CaHfO3 (calcium hafnate) (space group R-3, rhombohedral) by DFT-r2SCAN → magnetic moment 0.00 μB/atom
Hf3CoRh2Bi3(116) surface (space group I-4m2, tetragonal), spin polarisation off by DFT-r2SCAN → surface energy 1.50 J/m2
Ta2C (space group R-3m) by r²SCAN+D4 → density 14.93 g/cm³, energy above competing phases 171 meV/atom, states at Fermi level 0.60 per eV per atom [observed: Ta2C (hexagonal): density 15.1 g/cm³ (298 K)]
MnCo3 (space group Fm-3m, cubic) by DFT-r2SCAN → bulk modulus 186 GPa
ScTi2W2MoC6 (space group P6_3/mmc, hexagonal) by DFT-r2SCAN → volume 10.4 Å³/atom
Y4In2O9 (space group Cmc2_1, orthorhombic) by DFT-HSE06 → magnetic moment 0.00 μB/atom
V2CoB3 (space group Cmcm, orthorhombic) by DFT-r2SCAN → volume 8.6 Å³/atom
Be2AlPSe2 (space group Cmc2_1, orthorhombic) by r²SCAN with the gap of HSE06, with independent particles → highest principal refractive index at 450 nm 2.73